Simulation summary

With r2SCAN meta-GGA, we obtain for the (210) surface plane of Ti4Os2O (Fd-3m, No. 227) a surface energy per unit area of 2.49 J m-2. With r2SCAN meta-GGA, we obtain for a neutral N monovacancy in CrHf2N4 (Pbam, No. 55) a vacancy-induced change in total magnetic moment of 2.97 μ_B. Calculations on the (0001) surface plane of Sr2LaN2Cl (P-3m1, No. 164) with r2SCAN meta-GGA yield a surface energy per unit area of 0.61 J m-2. Calculations on InSe (R3m) with the study of doping limits (r2SCAN+rVV10, against HSE06's band edges) yield a depth of the n-type pinning level below the bottom of the conduction band of -0.72 eV, an EF − EV at the p-type doping limit of -0.42 eV and a larger of the n-type and p-type doping limits of -0.42 eV.